First-principles data

BaLaInS4 (P21/m) by r2SCAN+rVV10 -> ∂E_g/∂p -92.7 meV/GPa, theoretical band gap volume deformation potential 3.41 eV, bulk modulus 36.8 GPa
C7H10N2O (Pca21) by r2SCAN+rVV10 -> electron effective mass along a 2.2 m_0, electron mass parallel to the c-axis 6.7 m_0, electron m* (∥ b) 8.8 m_0
CaWF6 (R-3) by r2SCAN+U -> shortest W–F bond length 1.98 Å, shortest Ca–F bond length 2.25 Å
TmNiAl4 (Cmcm) by r2SCAN -> unscreened plasma energy of the conduction electrons 4.45 eV, lowest unscreened intraband plasma energy over electric-field directions 2.85 eV, lowest plasmon excitation energy 16.04 eV, absorptance averaged over the solar spectrum in the opaque limit 38 %, daylight transmittance of a 10 nm film 17 %, width of the photon-energy range with hyperbolic dispersion 0.00 eV
NaTi2(PO4)3 (R-3c) by r2SCAN -> hole effective mass m_h* in the (001) plane 1.4 m_0, hole effective mass along [001] 5.8 m_0
RaSn5Br12 (C2/m) by r2SCAN+rVV10 -> shortest Sn–Br bond length 2.98 Å, shortest Ra–Br bond length 3.28 Å
AgAlSiSe4 (I-4) by r2SCAN+rVV10 -> shear modulus μ 16.9 GPa, Young's modulus of elasticity 44.5 GPa, lateral contraction ratio ν 0.31, density 4.55 g/cc, bulk modulus 39.1 GPa, universal anisotropy index A^U 1.4
BaSrPdGa (R3m) by r2SCAN+rVV10 -> volume per atom 35.6 Å³/atom
MnCoGa2 (P4/mmm) by r2SCAN -> ρλ product along the least favorable axis 14.8 ×10⁻¹⁶ Ω m², degree of transport spin polarisation 0.0 %
Hf3Zr2In (Cmmm) by r2SCAN -> per-atom electron population of the occupied In(5p) states 2.5, centre of gravity of the occupied In 5p states with respect to the Fermi energy -2.49 eV
MgNiF6 (R-3m) by r2SCAN+U+rVV10 -> volume per atom 13.4 Å³/atom
Ba4LuIr3O12 (R-3m) by r2SCAN -> Fermi-level DOS projected onto Ba 5d orbitals (per eV per Ba atom) 0.066, Fermi-level DOS projected onto Lu 5d orbitals (per eV per Lu atom) 0.042, Fermi-level DOS projected onto Lu 4f orbitals (per eV per Lu atom) 0.041, Fermi-level DOS projected onto Ir 5d orbitals (per eV per Ir atom) 1.24, Fermi-level DOS projected onto O 2p orbitals (per eV per O atom) 0.26
Li3BiO(OH)4·2H2O (P-1) by r2SCAN+rVV10 -> average QTAIM charge of Li 0.91 e, average QTAIM charge of Bi 1.87 e, average QTAIM charge of O -1.34 e, average QTAIM charge of H 0.60 e
YNbO4 (P2/c) by r2SCAN -> K_0 162 GPa
La5In4Sn (P4/mmm) by r2SCAN -> mean imaginary part of the interband dielectric function from 800 to 2500 nm 38
C3HAg2N3O3 (C2/c) by r2SCAN+rVV10 shifted to the HSE06 gap -> long-wavelength limit of the optical refractive index n_∞ 1.98, ε_inf 3.92, refractive index at a wavelength of 589 nm 2.04, Δn (long-wavelength limit) 0.307, birefringence value (Δn) at λ = 589 nm 0.318, Abbe number 23